Q: What does ωB97M-V/SMD//B3LYP-D4 give for the cleavage of the Ge–O bond by aqueous OH⁻ in the Ge(OH)₂F-OGe(OH)₃ cluster model of GeO₂ (3 extra explicit H2O, [etchant] = 1 M, associative pathway) (remark: this method missed its lab check)?
A: The Gibbs free energy of association of the separated reactants into the reactant complex at 25 °C is -31.7 kJ/mol, the first transition-state free energy with respect to infinitely separated reactants (germanium–oxygen bond formation and hydrogen transfer, 25 °C) is -16.7 kJ/mol, the free energy ΔG of the reaction intermediate referenced to infinitely separated reactants (adduct, 25 °C) is -70.5 kJ/mol, the free energy of the second transition state (Ge–O bond breaking) relative to the isolated reactants at 25 °C is -12.8 kJ/mol and the G_rel of the product complex (25 °C, reference: infinitely separated reactants) is -65.6 kJ/mol.

Q: What does PBE0-D3(BJ)/SMD//B3LYP-D4 give for the aqueous cleavage of the Ga-N bond of [Ga(OH)3-NH2]⁻ (a cluster model of GaN in an alkali) by F⁻ (3 extra explicit H2O, [etchant] = 1 M, incoming ligand coordinates to the metal first) (remark: this method missed its lab check; continuum solvation is poor at so high a charge; includes the metal's uptake of water; the metal may hold too few waters)?
A: The Gibbs free energy of association of the separated reactants into the reactant complex at 25 °C is 10.7 kJ/mol, the first transition-state free energy referenced to the reactants at infinite separation (gallium–fluorine bond formation, 25 °C) is 43.6 kJ/mol, the relative free energy of the pre-cleavage intermediate carrying a new non-aqua ligand on the metal (25 °C, sum of isolated reactants set to zero) is 27.6 kJ/mol, the free energy of the second transition state (Ga–N bond breaking) relative to the isolated reactants at 25 °C is 37.6 kJ/mol and the G_rel of the product complex (25 °C, reference: infinitely separated reactants) is 18.3 kJ/mol.

Task: estimate the ωB97M-V/SMD//B3LYP-D4 result for the aqueous cleavage of the Si-H bond of Si(SiH3)(PH2)(OH)-H (a cluster model of silicon with phosphorus) by OH⁻ (3 extra explicit H2O, [etchant] = 1 M, associative pathway) (remark: this method missed its lab check).
Answer: Gibbs free energy of association of the separated reactants into the reactant complex at 25 °C -16.4 kJ/mol, first transition-state free energy with respect to infinitely separated reactants (silicon–oxygen bond formation and hydrogen transfer, 25 °C) 35.8 kJ/mol, Gibbs free energy of the first intermediate (adduct) relative to the separated reactants at 25 °C -0.5 kJ/mol, free energy of the second transition state (Si–H bond breaking) relative to the isolated reactants at 25 °C 37.1 kJ/mol, ΔG of the second intermediate vs. separated reactants (bond broken, new group bound to the center, 25 °C) 20.3 kJ/mol and free energy of the H-transfer transition state TS3 relative to the isolated reactants at 25 °C 20.3 kJ/mol

Q: What does r2SCAN-D4/SMD//B3LYP-D4 give for the splitting of Ge(OH)₃-OSiH₃ (model cluster for the oxide of SiGe) at its Ge–O bond by HF together with H₃O⁺ in aqueous medium (with 3 extra water molecules treated explicitly, 1 mol L⁻¹ preassembled etchant, via an associative pathway) (remark: this method missed its lab check)?
A: The Gibbs free energy of association of the separated reactants into the reactant complex at 25 °C is 21.9 kJ/mol, the first transition-state free energy with respect to infinitely separated reactants (germanium–fluorine bond formation and hydrogen transfer, 25 °C) is 33.7 kJ/mol, the Gibbs free energy of the first intermediate (adduct) relative to the separated reactants at 25 °C is 22.3 kJ/mol, the relative Gibbs energy of the adduct INT2 (25 °C, separated reactants as zero) is 15.6 kJ/mol, the ΔG(separated reactants → Ge-O cleavage TS3) at 25 °C is 26.8 kJ/mol and the G_rel of the product complex (25 °C, reference: infinitely separated reactants) is 22.5 kJ/mol.

Q: What does ωB97M-V/SMD//B3LYP-D4 give for the aqueous cleavage of the Si-O bond of Si(OSi(OH)3)2F-OSi(OH)3 (a cluster model of SiO2) by acid hydrolysis with H3O⁺ (3 extra explicit H2O, [etchant] = 1 M, associative pathway) (remark: this method missed its lab check; probably too high, as the hydronium must stay beside the bond)?
A: The Gibbs free energy of association of the separated reactants into the reactant complex at 25 °C is 27.0 kJ/mol, the first transition-state free energy referenced to the reactants at infinite separation (silicon–oxygen bond formation, 25 °C) is 78.9 kJ/mol, the Gibbs free energy of the first intermediate (adduct) relative to the separated reactants at 25 °C is 77.6 kJ/mol, the relative Gibbs energy of the adduct INT2 (25 °C, separated reactants as zero) is 93.5 kJ/mol and the G_rel of the product complex (25 °C, reference: infinitely separated reactants) is 52.1 kJ/mol.

Q: What does LC-ωPBE-D3(BJ)/SMD//B3LYP-D4 give for the aqueous cleavage of the Sc-O bond of ScF2(H2O)-OSc(OH)2(H2O) (a cluster model of Sc2O3) by OH⁻ (3 further explicit waters, etchant at 1 mol/L, hydrolysis) (remark: this method missed its lab check; includes the metal's uptake of water; the metal may hold too few waters; forms with a further bridge, which can be much lower, were left out)?
A: The Gibbs free energy of association of the separated reactants into the reactant complex at 25 °C is -93.3 kJ/mol, the Gibbs energy of activation Δ‡G from separated reactants (scandium–oxygen bond cleavage, T = 25 °C) is -41.7 kJ/mol and the G_rel of the product complex (25 °C, reference: infinitely separated reactants) is -53.4 kJ/mol.

Task: estimate the ωB97M-V/C-PCM//B3LYP-D4 result for the aqueous cleavage of the Si-C bond of Si(OSiH3)3-CH3 (a cluster model of a low-k organosilicate) by water (helped by ethylenediamine) (3 further explicit waters, etchant at 1 mol/L, associative path) (remark: this method missed its lab check).
Answer: Gibbs free energy of association of the separated reactants into the reactant complex at 25 °C 36.6 kJ/mol, first transition-state free energy with respect to infinitely separated reactants (silicon–oxygen bond formation and hydrogen transfer, 25 °C) 76.6 kJ/mol, free energy ΔG of the reaction intermediate referenced to infinitely separated reactants (adduct, 25 °C) 54.2 kJ/mol, ΔG of TS2 vs. separated reactants (Si–C cleavage + H transfer, 25 °C) 157.7 kJ/mol and G_rel of the product complex (25 °C, reference: infinitely separated reactants) -72.9 kJ/mol

Q: What does r2SCAN-D4/SMD//B3LYP-D4 give for the aqueous oxidation of the Si-C bond of Si(OSiH3)3-CH3 (a cluster model of a low-k organosilicate) by HO2⁻ (3 further explicit waters, etchant at 1 mol/L, multistep oxidation) (remark: this method missed its lab check)?
A: The Gibbs free energy of association of the separated reactants into the reactant complex at 25 °C is 26.0 kJ/mol, the first transition-state free energy referenced to the reactants at infinite separation (silicon–oxygen bond formation, 25 °C) is 45.9 kJ/mol, the free energy ΔG of the reaction intermediate referenced to infinitely separated reactants (adduct, 25 °C) is 20.9 kJ/mol, the Gibbs energy of the second transition state relative to the separated reactants (C-O forms, Si-C breaks and O-O breaks, 25 °C) is 60.0 kJ/mol and the G_rel of the product complex (25 °C, reference: infinitely separated reactants) is -334.3 kJ/mol.

Q: What does r2SCAN-D4/SMD//B3LYP-D4 give for the aqueous cleavage of the Hf-N bond of Hf(OH)3-NHHf(OH)3 (a cluster model of the oxidised surface of a nitride of Hf) by F⁻ (3 further explicit waters, etchant at 1 mol/L, a path on which the metal first binds the new group) (remark: this method missed its lab check; includes the metal's uptake of water; the metal may hold too few waters; forms with a further bridge, which can be much lower, were left out)?
A: The Gibbs free energy of association of the separated reactants into the reactant complex at 25 °C is -133.1 kJ/mol, the first transition-state free energy with respect to infinitely separated reactants (hafnium–fluorine bond formation and hydrogen transfer, 25 °C) is -124.7 kJ/mol, the relative free energy of the pre-cleavage intermediate carrying a new non-aqua ligand on the metal (25 °C, sum of isolated reactants set to zero) is -189.2 kJ/mol, the free energy of the second transition state (Hf–N bond breaking) relative to the isolated reactants at 25 °C is -110.8 kJ/mol and the G_rel of the product complex (25 °C, reference: infinitely separated reactants) is -220.6 kJ/mol.

Task: estimate the PBE0-D3(BJ)/SMD//B3LYP-D4 result for HF₂⁻-induced Si–O bond scission in Si(CH₃)₃–OSiH₃ (low-k OSG cluster model) in aqueous solution (3 extra explicit H2O, [etchant] = 1 M, associative pathway) (remark: this method missed its lab check).
Answer: Gibbs free energy of association of the separated reactants into the reactant complex at 25 °C 31.4 kJ/mol, first transition-state free energy referenced to the reactants at infinite separation (silicon–fluorine bond formation, 25 °C) 93.8 kJ/mol, free energy ΔG of the reaction intermediate referenced to infinitely separated reactants (adduct, 25 °C) 87.8 kJ/mol and G_rel of the product complex (25 °C, reference: infinitely separated reactants) 31.5 kJ/mol

Q: What does LC-ωPBE-D3(BJ)/SMD//B3LYP-D4 give for the aqueous cleavage of the Si-N bond of Si(NHSiH3)2(OH)-NHSiH3 (a cluster model of silicon nitride) by NH2OH (by its O) (3 further explicit waters, etchant at 1 mol/L, associative path) (remark: this method missed its lab check)?
A: The Gibbs free energy of association of the separated reactants into the reactant complex at 25 °C is 17.3 kJ/mol, the first transition-state free energy referenced to the reactants at infinite separation (silicon–oxygen bond formation, 25 °C) is 58.1 kJ/mol, the Gibbs free energy of the first intermediate (adduct) relative to the separated reactants at 25 °C is 52.5 kJ/mol, the ΔG(separated reactants → TS2) at 25 °C (H transfer) is 59.4 kJ/mol, the relative Gibbs energy of the adduct INT2 (25 °C, separated reactants as zero) is 33.1 kJ/mol and the Gibbs free energy of the third intermediate (adduct) relative to the separated reactants at 25 °C is 31.5 kJ/mol.

Task: estimate the ωB97M-V/SMD//B3LYP-D4 result for F⁻-induced Ta–O bond scission in the Ta₂O₅ model cluster TaO(OH)₂-OTaO(OH)₂ in water (3 extra explicit H2O, [etchant] = 1 M, incoming ligand coordinates to the metal first) (remark: this method missed its lab check; includes the metal's uptake of water; the metal may hold too few waters; forms with a further bridge, which can be much lower, were left out).
Answer: Gibbs free energy of association of the separated reactants into the reactant complex at 25 °C -57.1 kJ/mol, first transition-state free energy referenced to the reactants at infinite separation (tantalum–fluorine bond formation, 25 °C) -43.1 kJ/mol, relative free energy of the pre-cleavage intermediate carrying a new non-aqua ligand on the metal (25 °C, sum of isolated reactants set to zero) -94.5 kJ/mol, free energy of the second transition state (Ta–O bond breaking) relative to the isolated reactants at 25 °C -37.4 kJ/mol and G_rel of the product complex (25 °C, reference: infinitely separated reactants) -70.6 kJ/mol

Task: estimate the ωB97M-V/C-PCM//B3LYP-D4 result for H₃O⁺-assisted hydrolytic Si–C bond rupture in aqueous medium (Si(OH)F₂-CH₂SiH₃ cluster for SiC or SiCO) (3 extra explicit H2O, [etchant] = 1 M, associative pathway) (remark: this method missed its lab check; probably too high, as the hydronium must stay beside the bond).
Answer: Gibbs free energy of association of the separated reactants into the reactant complex at 25 °C 41.2 kJ/mol, first transition-state free energy referenced to the reactants at infinite separation (silicon–oxygen bond formation, 25 °C) 68.1 kJ/mol, second transition-state free energy at 25 °C for silicon–carbon bond cleavage with 3 hydrogen transfers, referenced to infinitely separated reactants 198.1 kJ/mol and G_rel of the product complex (25 °C, reference: infinitely separated reactants) -21.9 kJ/mol

Task: estimate the r2SCAN-D4/SMD//B3LYP-D4 result for the cleavage of the B–O bond of [B(OH)₃-OSiH₃]⁻ (a cluster model for borosilicate glass) by OH⁻ in water (dissociative reaction path, 1 M etchant, 3 added explicit waters) (remark: this method missed its lab check; continuum solvation is poor at so high a charge).
Answer: Gibbs free energy of association of the separated reactants into the reactant complex at 25 °C 27.2 kJ/mol, Gibbs energy of the first transition state relative to the separated reactants (B-O breaks, 25 °C) 45.8 kJ/mol, ΔG of INT relative to isolated reactants at 25 °C (bond broken, vacated site empty) 12.6 kJ/mol, free energy of the second transition state (formation of the B–O bond) relative to the isolated reactants at 25 °C 45.2 kJ/mol and G_rel of the product complex (25 °C, reference: infinitely separated reactants) 1.8 kJ/mol

Q: What does PBE0-D3(BJ)/SMD//B3LYP-D4 give for the aqueous cleavage of the Si-O bond of Si(OH)3-OSi(OH)3 (a cluster model of SiO2) by F⁻ (3 further explicit waters, etchant at 1 mol/L, associative path) (remark: this method missed its lab check)?
A: The Gibbs free energy of association of the separated reactants into the reactant complex at 25 °C is -13.5 kJ/mol, the first transition-state free energy referenced to the reactants at infinite separation (silicon–fluorine bond formation, 25 °C) is 25.2 kJ/mol, the free energy ΔG of the reaction intermediate referenced to infinitely separated reactants (adduct, 25 °C) is 10.9 kJ/mol, the free energy of the second transition state (Si–O bond breaking) relative to the isolated reactants at 25 °C is 49.4 kJ/mol and the G_rel of the product complex (25 °C, reference: infinitely separated reactants) is 15.9 kJ/mol.

Task: estimate the ωB97M-V/SMD//B3LYP-D4 result for the aqueous cleavage of the Si-O bond of SiF2-O in the ring SiF2O(SiH2O)3 (a cluster model of SiO2) by F⁻ (3 extra explicit H2O, [etchant] = 1 M, associative pathway) (remark: this method missed its lab check).
Answer: Gibbs free energy of association of the separated reactants into the reactant complex at 25 °C 16.0 kJ/mol, Gibbs free energy of the first intermediate (adduct) relative to the separated reactants at 25 °C -17.4 kJ/mol, free energy of the second transition state (formation of the Si–O bond) relative to the isolated reactants at 25 °C 1.0 kJ/mol, relative Gibbs energy of the adduct INT2 (25 °C, separated reactants as zero) -6.7 kJ/mol, ΔG(TS3, 3 H transfers) vs. separated reactants at 25 °C 34.0 kJ/mol and Gibbs free energy of the third intermediate (adduct) relative to the separated reactants at 25 °C 15.4 kJ/mol